Computed values

[harmonic transition-state theory on r2SCAN+rVV10//rev-vdW-DF2] MoCl4* → MoCl3* + Cl* on Mo(110) precovered with 10.7 NH/nm², simulation cell of 1.12 nm² in the surface plane (remark: the same calculation in rev-vdW-DF2 missed its lab check on clean surfaces' barriers; may be too fast, as any rise to the separated fragments isn't counted): log10 of the probability of reaction per impinging gas molecule at 300 °C, provided the layer does not block it = 0.0
[harmonic transition-state theory on RPBE//rev-vdW-DF2] reaction Ru(CH2CHCHCH2)(PhEt)* → Ru(CH2CHCHCH)(PhEt)* + H* on Ru(0001) precovered with 7.5 O per nm², 1.59 nm² cell, PhEt: ethylbenzene (remark: the barrier may be far too high, as the path may not begin at the reactant's lowest pose; may be too fast, as any rise to the separated fragments isn't counted): log10 of the probability of reaction per impinging gas molecule at 300 °C, provided the layer does not block it = -20.2
[harmonic transition-state theory on r2SCAN+rVV10//rev-vdW-DF2] the reaction CH3CH2OH* → CH3CHOH* + H* on Rh(111) precovered with 9.9 F per nm², 1.01 nm² cell (remark: the same calculation in rev-vdW-DF2 missed its lab check on clean surfaces' barriers; any barrier to entering the layer is left out; the slab's lower magnetic state isn't used): log10 of the probability of reaction per impinging gas molecule at 300 °C, provided the layer does not block it = 0.0
[harmonic transition-state theory on r2SCAN+rVV10//rev-vdW-DF2] N2H4* → NH2NH* + H* on acac-precovered Ir(111) (3.1 acac/nm²), 1.61 nm² cell, acac: acetylacetonate (remark: the same calculation in rev-vdW-DF2 missed its lab check on clean surfaces' barriers; the layer has a lower arrangement that the search missed; the barrier may be too high, as the path starts above the reactants' lowest state; the search may have missed a lower arrangement of the layer; any barrier to entering the layer is left out): log10 of the probability of reaction per impinging gas molecule at 300 °C, provided the layer does not block it = 0.0